| Crystal | System | Method | Remark | ΔE_ads relative to the clean surface (positive = weaker adsorption) [eV] |
|---|---|---|---|---|
| MoH2Cp2 adsorbed on Mo(110) precovered with 1.7 (Cp) per nm² | 1.75 nm² cell | r²SCAN+rVV10//rev-vdW-DF2 | the same calculation in rev-vdW-DF2 missed its lab check on clean surfaces; an adsorbate's ring lies on the surface, and has nearly left its metal; an adsorbed state may be short-lived; it may split as it lands | 0.42 |